First-principles data

| formula | space group | method | calculated absorption threshold measured from the band-gap energy [eV] | E_onset (direct absorption, α = 10/μm) [eV] | absorption coefficient at 589 nm from direct transitions [per μm] | ideal solar cell efficiency η (thickness L = 0.5 μm, direct absorption) [%] |
|---|---|---|---|---|---|---|
| Pa₂O₂Se₂S | R3̄m | r2SCAN+rVV10 shifted to the HSE06 gap | 0.13 | 1.88 | 20 | 29.8 |